Simulation summary

YNiLiSi2 (I-4m2) / DFT (LDA) / density of states within about 0.2 eV of the Fermi level: 0.421 states/eV per atom